Simulation summary

B diffusion along the Σ5 (001) twist grain boundary in fcc Rh / RPBE (remark: the same calculation in r2SCAN missed its lab check) / energy of substitutional B relative to the lowest-energy B configuration there 1.13 eV